Computed values

When Cu2CdSnTe2Se2 [Fmm2] is calculated with r2SCAN+rVV10, the total DOS at the Fermi energy calculated with SOC is 0.018 per eV per atom.
We ran r2SCAN+rVV10 on Sb3SeS3 [P-1, triclinic] and found that its total DOS at the Fermi energy calculated with SOC is 0.16 per eV per atom.